Relaxed structures from a DFT study of Bi on Se's site in MgZn7Se8 (F-43m)

They can include metastable forms and reference structures, such as a clean host or a free molecule. Learned potentials proposed many of the starting structures, and made any amorphous part.

A periodic cell (BiMg4Se31Zn28, atomic moments summing to 0.7 μB), relaxed in r2SCAN:
64
Lattice="0 11.4043 0 -11.4043 0 0 0 0 11.4043" pbc="T T T"
Mg -11.397 0.007 0.006
Zn -5.722 0.005 0.023
Zn -2.842 2.816 0.034
Zn -8.54 2.864 0.029
Zn -11.399 5.681 0.022
Zn -8.588 8.562 0.034
Se -4.28 1.423 1.428
Se -1.424 4.267 1.436
Se -9.98 7.121 1.428
Se -4.24 7.163 1.448
Se -1.463 9.939 1.426
Se -7.136 9.979 1.436
Se -9.935 1.468 1.466
Se -7.14 4.263 1.46
Zn -2.831 0.017 2.813
Zn -5.714 2.837 2.835
Zn -8.564 5.689 2.836
Zn -2.834 5.728 2.841
Zn -11.385 8.571 2.813
Zn -5.676 8.569 2.842
Zn -8.543 0.014 2.858
Zn -11.388 2.861 2.858
Se -7.155 1.472 4.247
Se -9.932 4.249 4.247
Se -1.403 7.176 4.185
Se -4.228 10.001 4.186
Se -1.411 1.427 4.253
Se -4.252 4.258 4.257
Se -7.143 7.15 4.26
Se -9.976 9.992 4.253
Zn -5.875 5.523 5.591
Zn -2.755 8.649 5.598
Zn -11.378 0.025 5.688
Zn -8.58 2.824 5.7
Zn -2.834 2.817 5.708
Mg -0.005 5.711 5.694
Zn -8.586 8.569 5.709
Mg -5.692 11.399 5.694
Se -9.976 1.427 7.13
Se -1.381 4.161 7.139
Se -7.243 10.023 7.139
Se -1.376 10.027 7.115
Se -4.237 1.447 7.165
Se -7.177 4.227 7.169
Se -9.956 7.166 7.165
Bi -4.233 7.172 7.154
Zn -8.593 0.026 8.579
Zn -11.377 2.81 8.579
Zn -5.693 2.816 8.576
Zn -2.772 5.518 8.59
Zn -8.587 5.711 8.577
Zn -5.885 8.633 8.591
Zn -0.018 8.554 8.559
Zn -2.849 11.384 8.56
Se -7.142 1.426 9.998
Se -1.46 1.446 9.953
Se -4.239 4.176 9.994
Se -9.977 4.261 9.997
Se -1.413 7.097 9.984
Se -7.228 7.165 9.994
Se -9.959 9.944 9.953
Se -4.307 9.991 9.986
Mg -5.691 5.713 11.378
Zn -2.862 8.541 11.376

A periodic cell (BiMg4Se31Zn28, charge +2, atomic moments summing to 0.7 μB), relaxed in r2SCAN:
64
Lattice="0 11.4043 0 -11.4043 0 0 0 0 11.4043" pbc="T T T"
Zn -5.737 0.008 0.011
Zn -2.828 2.808 0.035
Zn -8.56 2.864 0.028
Mg -5.697 5.712 0.017
Zn -8.596 8.575 0.036
Zn -2.859 8.572 0.023
Se -4.275 1.419 1.417
Se -1.426 4.282 1.416
Se -9.986 7.12 1.414
Se -4.234 7.17 1.448
Se -7.126 9.975 1.424
Se -1.439 9.959 1.425
Se -9.936 1.47 1.459
Se -7.147 4.255 1.47
Zn -8.535 0.023 2.836
Zn -2.813 0.023 2.808
Zn -5.723 2.826 2.827
Zn -11.381 2.869 2.834
Zn -8.569 5.676 2.832
Zn -2.826 5.739 2.819
Zn -11.375 8.584 2.808
Zn -5.663 8.577 2.823
Se -1.398 1.439 4.24
Se -7.15 1.47 4.244
Se -9.932 4.253 4.244
Se -1.397 7.173 4.169
Se -9.955 9.995 4.241
Se -4.226 10.004 4.174
Se -4.235 4.282 4.264
Se -7.099 7.165 4.289
Zn -5.972 5.399 5.497
Zn -2.711 8.684 5.525
Zn -11.372 0.021 5.658
Mg -5.676 0.007 5.682
Zn -8.585 2.817 5.677
Zn -2.829 2.804 5.688
Mg -11.393 5.731 5.678
Zn -8.593 8.573 5.704
Se -9.974 1.422 7.117
Se -1.423 4.213 7.126
Bi -4.207 7.208 7.135
Se -7.186 9.979 7.141
Se -1.38 10.026 7.098
Se -4.236 1.465 7.151
Se -7.177 4.23 7.174
Se -9.946 7.17 7.153
Zn -2.828 0.019 8.519
Zn -11.391 8.579 8.518
Zn -8.583 0.02 8.578
Zn -11.375 2.817 8.567
Zn -5.705 2.798 8.561
Zn -8.598 5.718 8.559
Zn -2.71 5.404 8.752
Zn -5.957 8.684 8.754
Se -1.458 1.463 9.935
Se -1.458 7.15 9.934
Se -9.949 9.941 9.94
Se -7.147 1.427 9.992
Se -4.282 4.164 10.01
Se -9.981 4.271 9.975
Se -7.237 7.132 10.014
Se -4.264 9.986 9.955
Mg -11.387 0.021 11.39
Zn -0.001 5.668 11.397

A periodic cell (BiMg4Se31Zn28, charge +2, atomic moments summing to 2.1 μB), relaxed in r2SCAN:
64
Lattice="0 11.4043 0 -11.4043 0 0 0 0 11.4043" pbc="T T T"
Mg -11.398 0.005 -0.001
Zn -5.736 0.023 0.031
Zn -8.562 2.841 0.025
Zn -2.833 2.819 0.034
Zn -11.381 5.667 0.031
Mg -5.702 5.702 0.016
Zn -8.585 8.57 0.034
Zn -2.847 8.556 0.041
Se -4.28 1.423 1.426
Se -1.421 4.267 1.43
Se -9.981 7.123 1.426
Se -7.135 9.982 1.43
Se -9.948 1.455 1.457
Se -7.161 4.242 1.455
Se -4.242 7.161 1.452
Se -1.451 9.952 1.46
Zn -8.568 0.01 2.846
Zn -2.829 0.023 2.822
Zn -11.392 2.835 2.846
Zn -5.735 2.821 2.824
Zn -8.582 5.668 2.824
Zn -2.861 5.697 2.813
Zn -5.706 8.541 2.813
Zn -11.38 8.573 2.822
Se -7.168 1.457 4.234
Se -9.945 4.235 4.235
Se -4.255 4.243 4.24
Se -7.161 7.148 4.24
Se -1.433 7.136 4.204
Se -4.267 9.97 4.204
Se -1.421 1.423 4.267
Se -9.98 9.982 4.267
Zn -5.963 5.439 5.447
Zn -2.577 8.827 5.435
Zn -11.38 0.023 5.675
Mg -5.698 0.03 5.695
Zn -8.584 2.819 5.676
Zn -2.852 2.811 5.695
Mg -11.373 5.705 5.695
Zn -8.593 8.55 5.695
Se -9.98 1.424 7.123
Se -7.163 4.24 7.15
Se -1.419 4.203 7.128
Bi -4.297 7.106 7.145
Se -7.201 9.984 7.128
Se -4.243 1.465 7.159
Se -9.939 7.16 7.159
Se -1.393 10.011 7.154
Zn -8.585 0.026 8.58
Zn -2.857 0.039 8.553
Zn -11.377 2.819 8.579
Zn -5.713 2.81 8.555
Zn -8.594 5.69 8.555
Zn -11.366 8.546 8.553
Zn -2.583 5.437 8.811
Zn -5.967 8.821 8.811
Se -1.458 1.462 9.947
Se -9.942 9.944 9.947
Se -7.138 1.427 9.987
Se -4.265 4.202 9.972
Se -9.977 4.264 9.987
Se -7.202 7.138 9.972
Se -1.39 7.152 10.011
Se -4.251 10.014 10.011

A periodic cell (BiMg4Se31Zn28, charge +3), relaxed in r2SCAN:
64
Lattice="0 11.4043 0 -11.4043 0 0 0 0 11.4043" pbc="T T T"
Mg -5.707 5.706 0.045
Zn -2.85 8.545 0.04
Zn -2.842 2.734 0.092
Zn -11.29 5.511 0.112
Zn -8.671 8.563 0.079
Zn -5.955 0.177 0.177
Se -9.937 1.473 1.429
Se -7.184 4.224 1.436
Se -1.461 4.267 1.427
Se -10.084 7.128 1.436
Se -4.237 7.175 1.439
Se -7.143 9.935 1.436
Se -1.466 9.945 1.418
Se -4.282 1.329 1.452
Zn -8.558 0.029 2.826
Zn -5.725 2.82 2.805
Zn -11.378 2.853 2.826
Zn -8.601 5.679 2.792
Zn -2.849 5.745 2.838
Zn -5.653 8.561 2.857
Zn -0.07 8.577 2.881
Zn -2.837 11.329 2.886
Se -1.427 1.449 4.21
Se -7.162 1.467 4.225
Se -9.944 4.249 4.227
Se -4.261 4.262 4.216
Se -7.157 7.147 4.206
Se -9.958 9.986 4.212
Se -1.496 7.179 4.269
Se -4.22 9.907 4.29
Zn -6.056 5.361 5.323
Zn -11.289 0.124 5.568
Zn -2.866 2.806 5.65
Zn -8.6 8.541 5.647
Mg -5.683 0.022 5.66
Zn -8.532 2.878 5.671
Mg -11.391 5.728 5.66
Zn -2.65 8.737 5.738
Se -9.936 1.482 7.082
Se -4.237 1.466 7.122
Se -1.455 4.216 7.095
Se -9.934 7.167 7.12
Se -7.205 9.967 7.092
Se -1.218 10.182 7.066
Se -7.112 4.293 7.16
Bi -3.782 7.581 7.958
Zn -2.737 0.095 8.433
Zn -11.298 8.668 8.433
Zn -8.616 0.024 8.513
Zn -11.395 2.803 8.514
Zn -5.686 2.796 8.516
Zn -8.608 5.716 8.517
Zn -2.565 5.086 8.967
Zn -6.322 8.857 8.953
Se -1.527 7.206 9.735
Se -4.176 9.823 9.691
Se -7.156 1.42 9.922
Se -1.454 1.474 9.947
Se -9.999 4.262 9.918
Se -9.931 9.96 9.947
Se -4.327 4.079 10.093
Se -7.317 7.087 10.076
Mg -11.397 0.014 11.397
Zn -8.577 2.853 11.374

A periodic cell (BiMg4Se31Zn28, charge +3), relaxed in r2SCAN:
64
Lattice="0 11.4043 0 -11.4043 0 0 0 0 11.4043" pbc="T T T"
Zn -5.742 0.011 0.027
Zn -8.569 2.835 0.023
Zn -2.83 2.807 0.043
Zn -11.393 5.662 0.027
Mg -5.702 5.701 0.042
Zn -8.596 8.573 0.043
Zn -2.84 8.562 0.04
Se -4.275 1.419 1.429
Se -1.432 4.276 1.426
Se -9.984 7.129 1.429
Se -4.234 7.169 1.448
Se -7.128 9.972 1.426
Se -1.437 9.966 1.432
Se -9.943 1.46 1.461
Se -7.167 4.237 1.471
Zn -8.545 0.018 2.841
Zn -2.81 0.023 2.82
Zn -5.74 2.822 2.836
Zn -11.385 2.857 2.841
Zn -8.581 5.664 2.836
Zn -2.832 5.739 2.821
Zn -11.379 8.593 2.821
Zn -5.665 8.571 2.821
Se -1.406 7.172 4.174
Se -4.231 9.997 4.174
Se -1.409 1.449 4.257
Se -7.155 1.458 4.25
Se -9.945 4.248 4.25
Se -4.248 4.298 4.276
Se -7.105 7.155 4.277
Se -9.954 9.994 4.257
Zn -5.978 5.424 5.531
Zn -2.702 8.701 5.524
Zn -11.381 0.022 5.661
Mg -5.665 0.011 5.682
Zn -8.596 2.807 5.672
Zn -2.854 2.81 5.692
Mg -11.393 5.738 5.682
Zn -8.594 8.549 5.692
Se -9.984 1.42 7.123
Se -1.476 4.26 7.135
Bi -4.223 7.181 7.081
Se -7.144 9.927 7.135
Se -1.379 10.025 7.106
Se -4.239 1.463 7.156
Se -7.19 4.213 7.164
Se -9.94 7.164 7.157
Zn -2.826 0.022 8.512
Zn -5.71 2.8 8.546
Zn -8.603 5.693 8.546
Zn -11.381 8.578 8.512
Zn -8.577 0.011 8.584
Zn -11.392 2.827 8.584
Zn -2.688 5.429 8.843
Zn -5.974 8.716 8.844
Se -1.469 1.466 9.935
Se -9.938 9.934 9.935
Se -7.136 1.414 9.982
Se -4.295 4.168 10.01
Se -9.989 4.268 9.983
Se -7.235 7.109 10.01
Se -1.428 7.159 9.957
Se -4.243 9.975 9.957
Mg -11.387 0.017 11.384

A periodic cell (BiMg8Se63Zn56, charge -1), relaxed in r2SCAN:
128
Lattice="-11.4043 0 11.4043 0 11.4043 11.4043 -11.4043 11.4043 0" pbc="T T T"
Zn -0.004 2.853 2.85
Zn -2.859 5.699 2.84
Zn -5.707 8.546 2.84
Zn -8.554 11.404 2.851
Se -4.282 4.269 4.27
Se -7.134 7.121 4.27
Se -9.976 9.979 4.269
Se -12.829 12.832 4.268
Zn -14.195 8.612 5.63
Zn -2.859 2.842 5.698
Zn -5.709 5.696 5.696
Mg 0 5.697 5.699
Zn -8.564 8.547 5.699
Zn -2.854 8.551 5.695
Zn -11.389 11.422 5.704
Mg -5.704 11.402 5.7
Zn -8.571 14.239 5.703
Se -7.135 4.269 7.123
Se -4.281 7.123 7.123
Se -12.785 10.023 7.12
Se -9.98 12.828 7.136
Se -9.955 7.155 7.155
Se -7.166 9.939 7.156
Se -15.653 12.854 7.156
Se -12.869 15.643 7.156
Zn -5.708 2.841 8.546
Zn -8.565 5.699 8.547
Zn -2.855 5.698 8.55
Zn -14.194 5.63 8.601
Zn -17.181 8.613 8.609
Zn -11.424 8.552 8.55
Zn -5.709 8.551 8.551
Zn -14.259 11.388 8.551
Zn -8.558 11.402 8.555
Zn -11.409 14.253 8.555
Se -7.165 7.153 9.941
Se -9.946 9.942 9.943
Se -12.864 12.86 9.944
Se -15.654 15.642 9.94
Se -9.979 4.267 9.98
Se -12.789 7.118 10.018
Se -15.69 10.023 10.022
Se -4.28 9.973 9.973
Se -18.541 12.831 9.98
Se -7.133 12.822 9.977
Se -9.986 15.674 9.976
Se -12.835 18.528 9.973
Zn -8.556 2.852 11.403
Zn -11.391 5.709 11.418
Zn -14.261 8.55 11.383
Zn -8.557 8.555 11.401
Zn -2.856 8.551 11.405
Zn -17.105 11.421 11.42
Mg -11.407 11.398 11.401
Zn -5.711 11.402 11.402
Mg -0.003 11.4 11.401
Zn -2.854 14.232 11.418
Zn -14.254 14.252 11.399
Zn -8.555 14.255 11.401
Mg -17.109 17.101 11.405
Zn -11.408 17.099 11.401
Zn -8.58 19.959 11.421
Se -12.83 4.268 12.83
Se -9.981 7.134 12.828
Se -18.54 9.978 12.832
Se -7.134 9.974 12.824
Se -15.673 12.828 12.828
Se -4.289 12.827 12.826
Se -12.832 15.673 12.823
Se -9.981 18.517 12.827
Se -15.653 7.155 12.853
Se -12.867 9.94 12.859
Se -21.355 12.859 12.86
Se -9.947 12.86 12.858
Se -18.571 15.642 12.858
Se -7.16 15.648 12.855
Se -15.651 18.562 12.857
Se -12.863 21.351 12.851
Zn -8.571 5.708 14.238
Zn -14.254 11.4 14.248
Zn -2.854 11.423 14.229
Zn -17.106 14.239 14.237
Zn -5.715 14.249 14.248
Zn -8.559 17.095 14.247
Zn -11.387 19.96 14.229
Zn -11.409 8.555 14.25
Zn -8.555 11.404 14.252
Zn -11.406 14.253 14.251
Zn -14.258 17.105 14.261
Zn -17.11 19.956 14.263
Se -12.867 7.153 15.644
Se -15.653 9.939 15.642
Se -18.568 12.856 15.645
Se -7.159 12.854 15.648
Se -21.355 15.643 15.643
Se -15.683 15.631 15.631
Se -9.95 15.645 15.645
Se -18.578 18.527 15.635
Se -12.815 18.567 15.586
Se -15.641 21.392 15.588
Se -9.985 9.975 15.673
Se -12.83 12.82 15.671
Zn -17.164 17.049 17.05
Zn -8.547 8.553 17.102
Zn -11.407 11.402 17.097
Zn -8.559 14.249 17.093
Zn -14.257 14.261 17.099
Mg -11.431 17.105 17.104
Mg -17.104 22.777 17.106
Se -12.835 9.973 18.528
Se -9.982 12.826 18.517
Se -18.582 15.631 18.531
Bi -15.679 18.538 18.533
Se -15.651 12.858 18.56
Se -12.817 15.586 18.565
Se -21.355 18.562 18.56
Se -18.625 21.394 18.57
Zn -11.404 8.551 19.952
Zn -14.26 11.408 19.953
Zn -8.579 11.423 19.954
Zn -11.388 14.23 19.955
Zn -17.109 14.264 19.954
Zn -19.952 17.107 19.954
Se -21.362 21.351 21.35
Se -12.861 12.851 21.351
Se -15.641 15.59 21.388
Se -18.626 18.569 21.396
Mg -17.104 17.106 22.775

A periodic cell (BiMg8Se63Zn56, charge +1, atomic moments summing to 1.4 μB), relaxed in r2SCAN:
128
Lattice="-11.4043 0 11.4043 0 11.4043 11.4043 -11.4043 11.4043 0" pbc="T T T"
Zn -2.841 2.811 0.035
Mg -5.681 5.682 0.022
Zn -8.578 8.561 0.031
Zn -11.382 8.566 2.827
Zn -8.552 5.695 2.86
Zn -2.841 5.683 2.868
Zn -5.688 8.534 2.871
Zn -8.545 11.385 2.866
Zn -11.403 14.225 2.861
Se -4.285 4.266 4.279
Se -7.13 7.116 4.282
Se -9.976 9.957 4.287
Se -12.846 12.812 4.281
Zn -14.076 8.758 5.472
Mg -5.713 0.017 5.703
Zn -2.859 2.852 5.701
Mg -11.4 5.682 5.728
Zn -5.705 5.695 5.707
Mg -0.009 5.691 5.7
Zn -8.546 8.538 5.714
Zn -2.854 8.543 5.711
Zn -11.388 11.416 5.688
Mg -5.698 11.391 5.714
Zn -8.575 14.228 5.687
Se -7.138 4.268 7.129
Se -4.285 7.119 7.129
Se -12.815 9.978 7.146
Se -9.987 12.82 7.136
Se -9.945 7.147 7.168
Se -7.165 9.939 7.163
Se -15.657 12.861 7.162
Se -12.873 15.639 7.159
Zn -2.863 5.695 8.547
Zn -5.711 8.544 8.55
Zn -14.267 11.426 8.55
Zn -8.582 17.082 8.53
Zn -8.585 0.022 8.567
Zn -11.39 2.823 8.578
Zn -5.712 2.855 8.555
Zn -8.555 5.687 8.564
Zn -11.376 8.533 8.573
Zn -0.014 8.55 8.556
Zn -8.55 11.403 8.551
Zn -2.845 11.392 8.569
Zn -5.684 14.238 8.563
Zn -11.419 14.253 8.551
Zn -14.109 5.631 8.733
Zn -17.328 8.756 8.769
Se -7.169 7.153 9.944
Se -9.948 9.955 9.942
Se -12.867 12.853 9.946
Se -15.654 15.639 9.944
Se -9.97 4.251 9.993
Se -15.66 9.982 10.014
Se -4.288 9.968 9.975
Se -18.531 12.815 9.98
Se -7.137 12.835 9.972
Se -9.987 15.669 9.974
Se -12.843 18.523 9.973
Se -12.751 7.126 10.067
Mg -5.718 5.687 11.398
Zn -14.241 8.525 11.443
Zn -8.57 8.541 11.387
Zn -2.866 8.543 11.392
Zn -17.125 11.417 11.436
Mg -11.41 11.399 11.408
Zn -5.719 11.396 11.386
Zn -19.963 14.226 11.416
Zn -14.265 14.248 11.396
Zn -8.558 14.254 11.404
Zn -11.424 17.096 11.39
Mg -11.401 22.788 11.415
Zn -11.369 5.654 11.457
Se -9.994 7.134 12.832
Se -18.526 9.953 12.847
Se -7.159 9.986 12.809
Se -15.677 12.819 12.836
Se -4.308 12.82 12.83
Se -12.84 15.67 12.825
Se -9.987 18.507 12.83
Se -12.829 4.245 12.854
Se -15.642 7.141 12.88
Se -12.872 9.954 12.873
Se -21.347 12.834 12.879
Se -9.959 12.868 12.858
Se -18.576 15.629 12.86
Se -7.171 15.646 12.862
Se -15.66 18.554 12.856
Se -12.876 21.332 12.862
Zn -8.611 5.67 14.209
Zn -5.737 8.548 14.201
Zn -2.855 11.428 14.216
Zn -17.127 14.228 14.24
Zn -14.282 17.085 14.234
Zn -11.426 8.553 14.26
Zn -14.261 11.399 14.275
Zn -8.573 11.413 14.25
Zn -11.412 14.256 14.255
Zn -5.72 14.26 14.261
Se -7.177 12.862 15.645
Se -21.363 15.629 15.65
Se -9.956 15.647 15.647
Se -12.84 18.529 15.618
Se -18.627 18.552 15.597
Se -15.691 21.375 15.595
Se -12.87 7.154 15.655
Se -15.648 9.935 15.66
Se -10.007 9.991 15.675
Se -18.563 12.843 15.658
Se -12.843 12.838 15.687
Se -15.688 15.651 15.672
Zn -17.296 17.03 16.911
Zn -8.613 8.549 17.091
Zn -11.429 11.409 17.113
Zn -14.257 14.241 17.136
Zn -8.564 14.26 17.105
Se -12.839 9.97 18.538
Se -9.987 12.826 18.528
Se -18.544 15.651 18.53
Bi -15.681 18.468 18.537
Se -18.611 21.364 18.542
Se -15.646 12.847 18.578
Se -12.843 15.618 18.592
Se -21.366 18.556 18.569
Se -12.86 12.842 21.368
Se -15.638 15.604 21.394
Se -18.598 18.519 21.383
Se -21.349 21.334 21.352

A periodic cell (BiMg8Se63Zn56, charge +3), relaxed in r2SCAN:
128
Lattice="-11.4043 0 11.4043 0 11.4043 11.4043 -11.4043 11.4043 0" pbc="T T T"
Mg -5.723 5.692 0.089
Zn -2.853 2.719 0.176
Zn -11.237 8.653 2.683
Zn -5.708 2.829 2.891
Zn -8.539 5.691 2.86
Zn -2.856 5.685 2.897
Zn -5.716 8.553 2.878
Zn -14.233 11.336 2.904
Zn -11.415 14.209 2.866
Se -4.281 4.255 4.296
Se -7.127 7.115 4.285
Se -9.946 9.995 4.267
Se -12.839 12.8 4.293
Mg -11.295 5.774 5.634
Zn -8.509 2.857 5.699
Zn -5.694 5.7 5.711
Mg -0.037 5.676 5.714
Zn -2.858 8.526 5.723
Zn -8.527 8.57 5.686
Mg -17.051 11.382 5.69
Zn -11.429 11.364 5.688
Mg -5.694 11.368 5.728
Zn -8.712 14.139 5.726
Zn -14.256 14.245 5.71
Se -7.12 4.269 7.139
Se -4.28 7.116 7.145
Se -12.849 9.914 7.113
Se -9.914 7.178 7.168
Se -7.162 9.938 7.181
Se -10.046 12.739 7.179
Se -15.652 12.852 7.164
Se -12.875 15.624 7.177
Zn -8.512 5.726 8.539
Zn -11.372 8.568 8.524
Zn -14.243 11.412 8.509
Zn -8.596 0.057 8.562
Zn -5.699 8.546 8.561
Zn -0.017 8.564 8.583
Zn -8.573 11.346 8.584
Zn -2.853 11.368 8.562
Zn -5.742 14.141 8.586
Zn -11.441 14.233 8.568
Zn -17.102 14.251 8.553
Zn -14.252 17.104 8.555
Zn -8.655 17.1 8.575
Zn -11.244 2.738 8.75
Zn -17.462 8.94 8.907
Zn -13.974 5.263 9.242
Se -15.648 15.636 9.94
Se -9.97 4.339 10.008
Se -12.827 7.162 10.044
Se -7.155 7.161 9.964
Se -9.967 9.907 9.986
Se -15.649 10 10.011
Se -4.285 9.98 9.985
Se -18.541 12.844 9.99
Se -12.88 12.823 9.957
Se -7.163 12.771 10.021
Se -9.997 15.638 10.001
Se -12.828 18.523 9.985
Mg -11.383 0.012 11.381
Zn -8.566 2.859 11.412
Zn -8.544 8.535 11.423
Zn -19.92 8.552 11.383
Zn -2.826 8.577 11.381
Zn -17.118 11.434 11.428
Mg -11.411 11.394 11.423
Zn -5.716 11.361 11.436
Zn -8.565 14.233 11.435
Zn -14.25 14.266 11.371
Mg -17.081 17.107 11.384
Zn -11.401 17.104 11.398
Zn -11.404 5.702 11.501
Zn -14.295 8.552 11.504
Se -18.514 9.974 12.825
Se -12.823 15.651 12.82
Se -9.898 18.507 12.763
Se -15.64 18.584 12.833
Se -12.845 21.378 12.827
Se -12.84 4.249 12.869
Se -15.659 7.143 12.911
Se -10.005 7.155 12.868
Se -7.146 9.948 12.872
Se -12.887 9.968 12.896
Se -4.305 12.73 12.925
Se -15.662 12.841 12.855
Se -9.956 12.838 12.886
Se -21.339 12.864 12.861
Se -7.172 15.604 12.895
Se -18.595 15.706 12.868
Zn -17.389 14.015 14.021
Zn -14.121 17.237 14.128
Zn -19.956 11.393 14.24
Zn -17.067 19.965 14.236
Zn -8.647 5.704 14.274
Zn -11.439 8.576 14.292
Zn -14.277 11.389 14.318
Zn -8.558 11.403 14.28
Zn -11.388 14.256 14.255
Se -12.614 18.596 15.436
Se -9.924 15.616 15.65
Se -12.869 7.155 15.663
Se -15.653 9.925 15.674
Se -10.007 9.997 15.707
Se -18.587 12.84 15.701
Se -7.153 12.823 15.679
Se -12.85 12.863 15.698
Se -21.378 15.615 15.667
Se -18.592 18.571 15.683
Se -15.605 21.247 15.7
Se -15.565 15.986 15.871
Zn -17.751 16.665 16.801
Zn -14.023 19.862 16.931
Zn -8.649 8.554 17.148
Zn -11.455 11.398 17.125
Zn -14.277 14.196 17.134
Bi -15.169 17.653 18.092
Se -12.842 9.968 18.545
Se -10.015 12.868 18.515
Se -12.981 15.871 18.532
Se -18.611 21.392 18.533
Se -15.65 12.856 18.584
Se -18.689 15.522 18.619
Se -21.395 18.552 18.583
Se -18.538 18.499 21.323
Se -21.325 21.348 21.341
Se -12.892 12.877 21.355
Se -15.747 15.457 21.539

A periodic cell (BiMg8Se63Zn56, atomic moments summing to 0.7 μB), relaxed in r2SCAN with forces of up to 0.10 eV/Å left:
128
Lattice="-11.4043 0 11.4043 0 11.4043 11.4043 -11.4043 11.4043 0" pbc="T T T"
Zn -2.83 2.813 0.023
Zn -2.831 0.024 2.811
Zn -2.857 5.685 2.841
Zn -5.704 8.549 2.847
Zn -11.389 8.566 2.832
Se -4.29 4.26 4.259
Se -7.135 7.12 4.264
Se -9.96 9.982 4.254
Se -12.82 12.83 4.257
Zn -14.191 8.721 5.646
Zn -2.862 2.838 5.68
Mg -11.428 5.712 5.714
Zn -5.713 5.691 5.688
Mg -0.01 5.68 5.684
Zn -2.861 8.543 5.691
Zn -8.552 8.555 5.694
Zn -11.369 11.431 5.677
Mg -5.704 11.403 5.698
Zn -8.578 14.223 5.68
Se -7.136 4.266 7.117
Se -4.286 7.117 7.115
Se -12.758 10.041 7.131
Se -9.975 12.824 7.13
Se -15.655 12.855 7.149
Se -12.878 15.633 7.145
Se -9.94 7.16 7.154
Se -7.159 9.941 7.155
Zn -5.709 2.847 8.54
Zn -8.551 5.702 8.548
Zn -2.865 5.69 8.537
Zn -0.016 8.54 8.537
Zn -5.702 8.55 8.547
Zn -14.237 11.422 8.53
Zn -8.551 11.397 8.55
Zn -11.419 14.245 8.537
Zn -8.584 17.077 8.528
Zn -11.382 2.827 8.563
Zn -11.39 8.552 8.553
Zn -2.852 11.403 8.552
Zn -5.704 14.242 8.556
Zn -14.184 5.618 8.687
Zn -17.281 8.734 8.697
Se -7.156 7.155 9.94
Se -9.937 9.943 9.948
Se -15.657 15.64 9.936
Se -9.963 4.263 9.975
Se -12.767 7.119 10.029
Se -15.656 9.991 9.99
Se -4.277 9.972 9.971
Se -18.533 12.815 9.963
Se -7.135 12.817 9.979
Se -12.868 12.866 9.951
Se -10.002 15.667 9.975
Se -12.845 18.521 9.964
Zn -11.372 5.686 11.426
Mg -5.702 5.698 11.401
Zn -14.238 8.524 11.412
Zn -8.548 8.548 11.399
Zn -2.851 8.553 11.397
Zn -17.11 11.416 11.412
Mg -11.409 11.395 11.398
Zn -5.706 11.395 11.398
Zn -8.571 14.24 11.394
Zn -19.948 14.25 11.394
Zn -14.262 14.261 11.401
Zn -11.431 17.094 11.394
Mg -5.69 17.081 11.404
Zn -8.577 19.952 11.409
Se -12.822 4.262 12.828
Se -9.975 7.128 12.826
Se -18.531 9.964 12.812
Se -7.134 9.974 12.824
Se -15.677 12.823 12.824
Se -4.284 12.82 12.821
Se -21.341 12.857 12.846
Se -12.852 15.684 12.84
Se -9.989 18.515 12.817
Se -12.852 21.347 12.842
Se -15.652 7.151 12.859
Se -12.872 9.945 12.864
Se -9.965 12.862 12.864
Se -18.563 15.636 12.851
Se -7.179 15.637 12.853
Se -15.648 18.564 12.853
Zn -11.395 2.845 14.241
Zn -8.576 5.686 14.223
Zn -11.42 8.539 14.242
Zn -5.702 8.55 14.242
Zn -19.944 11.411 14.234
Zn -8.57 11.394 14.243
Zn -17.107 14.247 14.239
Zn -5.721 14.239 14.237
Zn -14.257 11.405 14.259
Zn -11.42 14.26 14.258
Zn -14.273 17.123 14.273
Zn -8.565 17.095 14.251
Se -12.874 7.146 15.639
Se -15.653 9.941 15.642
Se -18.56 12.854 15.634
Se -7.178 12.854 15.638
Se -21.351 15.634 15.633
Se -18.588 18.526 15.618
Se -12.854 18.592 15.633
Se -15.647 21.404 15.573
Se -10.002 9.972 15.667
Se -12.849 12.836 15.685
Se -15.701 15.666 15.668
Se -9.965 15.653 15.651
Zn -8.585 8.525 17.072
Zn -11.425 11.397 17.094
Mg -5.694 11.401 17.08
Zn -14.273 14.271 17.12
Zn -8.566 14.252 17.09
Zn -17.259 17.043 17.063
Se -12.843 9.968 18.524
Se -9.987 12.818 18.513
Se -18.596 15.607 18.536
Bi -15.645 18.489 18.498
Se -18.614 21.371 18.522
Se -15.651 12.856 18.565
Se -12.837 15.611 18.584
Se -21.366 18.549 18.551
Zn -8.584 11.419 19.951
Se -12.85 12.843 21.348
Se -21.351 21.33 21.33
Se -15.645 15.573 21.403
Se -18.591 18.531 21.353
Mg -22.792 22.798 22.797
